Simulation summary

scheelite-type NaO4I in I41/a by DFT-LDA => average electron effective mass 0.51 m_e
SnGe4Si in P3m1, -0.75% biaxial strain in the (11-20) plane by DFT (PBE) => strain perpendicular to the (11-20) plane 0.454 %